crystal & case & functional & remark & harmonic wavenumber [1/cm] \\
\hline
otherwise H-covered Si(001)-2×1 & band of the Si-Si stretch of SiH3 bonded to Si (one mode per cell) at the reacting site after the step Si2H6(g) → Si2H5* + H* (at the two atoms of one dimer (bare Si and bare Ge)), 2.4 nm² cell & PBEsol & the product may have lower forms & 431 \\